With r²SCAN, we obtain for hexagonal SrPd5(11-21) surface in P6/mmm a surface energy of 1.36 J/m². Calculations on hexagonal Zn2Sn3O8 in P6_3mc with HSE yield a theoretical band gap of 3.29 eV. With r²SCAN, we obtain for tetragonal SrTi7Al24(100) surface in P4/mmm a surface energy of 1.40 J/m². With HSE, we obtain for tetragonal ZnBeSe2 in I-42d a theoretical least direct gap of 3.60 eV, a density of 4.86 g/cm³ and an energy above competing phases of 13 meV/atom. With r²SCAN, we obtain for monoclinic Pd7TlGe2 in C2/m a density of 11.57 g/cm³, an energy above competing phases of 44 meV/atom, a cohesive energy of 4.23 eV/atom and a states at Fermi level of 0.39 per eV per atom. Calculations on the (33-1) surface of HgCd2S3 in Cc with r²SCAN yield a surface energy of 0.39 J/m². With r²SCAN, we obtain for Sc11Cu4Al9 in Cmmm an elongation of the equilibrium shape of 1, a flatness of the equilibrium shape of 1.085, a share of the equilibrium shape on its main form of face of 19 %, a mean surface energy of the equilibrium shape of 1.51 J/m², a formation energy of a 5 nm particle of -0.245 eV per atom and a sphericity of the equilibrium shape of 0.96. With r²SCAN, we obtain for orthorhombic HfWO4(010) surface in Cmmm a work function of 3.57 eV. Calculations on orthorhombic Dy2Nb3Si4 in Pnma with r²SCAN yield a formation energy of -0.88 eV per atom. Calculations on monoclinic Co5Pt2 in C2/m with r²SCAN yield a net magnetic moment of 1.47 μB per atom. Calculations on Sc24Al40O95Te in P1 with r²SCAN yield a net magnetic moment of 0.00 μB per atom. With GGA-PBEsol, we obtain for tetragonal Sr2Pt7AlAs3 in I-4m2 a bulk modulus of 142 GPa. Calculations on interstitial Mg in NiPdSi2 in P21/m with r²SCAN (remark: with one Si atom pushed out of its site, with the framework broken) yield a binding energy of one added Mg atom of -1.58 eV. Calculations on interstitial Se (Se(i)) in trigonal Co2AlSi2 in P-3m1 with r²SCAN (remark: with one Al atom pushed out of its site) yield a volume that one added Se atom takes up of 12.2 Å³. With r²SCAN+rVV10, we obtain for hexagonal KPt6TlB2 in P6/mmm a shear modulus of 42 GPa and a Young's modulus of 117 GPa. Calculations on tetragonal SrRh2Zn9 in I4_1/amd with r²SCAN yield a bulk modulus of 94 GPa. With r²SCAN, we obtain for interstitial H (H(i)) in monoclinic Pd6Ag3Te in P2_1/m a binding energy of one added H atom of 0.09 eV, a volume that one added H atom takes up of 3.3 Å³ and a change of the cell's net moment with one H atom added of 0.00 μB. With HSE06 with spin-orbit coupling where it matters, at 300 K, we obtain for monoclinic strontium tellurite in P2_1/m a density-of-states mass of the electrons in HSE06 of 3.15 mₑ. Calculations on monoclinic In12NbSb3O28 in C2/m with HSE yield a theoretical band gap of 2.51 eV. With r²SCAN, we obtain for Gd3Co4Ge4 in I-43m a shear modulus of 53 GPa and a Young's modulus of 137 GPa. Calculations on tetragonal CuIn3P2Te2 in P-4m2 with the study of doping limits (r²SCAN, against HSE06's band edges) yield a n-type doping limit below the conduction-band bottom of -0.05 eV, a p-type doping limit above the valence-band top of 0.09 eV and a lower doping limit of -0.05 eV. With r²SCAN, we obtain for triclinic Sn8Ge15RuO48 in P1 a formation energy of -1.70 eV per atom. Calculations on tetragonal AgCuZnGeTe4 in I-4 with HSE yield a net magnetic moment of 0.00 μB per atom. Calculations on CsCl-type RhGa(110) surface with r²SCAN+rVV10 yield a surface energy of 1.59 J/m².